| Crystal | Space group | Functional | Result |
|---|---|---|---|
| YbMn₂Ge₂ (ytterbium manganese germanide) | #139 | r2SCAN | smallest germanium–germanium separation d_min 2.50 angstrom; shortest Mn–Ge bond length 2.51 angstrom; shortest Yb–Ge bond length 3.16 angstrom |
| Se4 Te2 W3 | #156 | r2SCAN shifted to the HSE06 gap + spin-orbit coupling | calculated E_onset − Eg 0.54 eV; photon energy hν at the 10 per micron onset of direct absorption 1.85 eV; optical absorption coefficient for vertical transitions at a wavelength of 589 nm 17 per μm; ideal PCE at 0.5 μm absorber thickness (direct transitions only) 17.4 % |
| Sc₃RhO (scandium rhodium oxide) | #140 | r2SCAN | electronic DOS at the Fermi energy 0.74 per eV per atom |
| KAgO (potassium silver oxide) | #139 | r2SCAN shifted to the HSE06 gap | ordinary-ray index of refraction at a wavelength of 589 nm 2.08; index of refraction for c-polarized light (589 nm) 1.89 |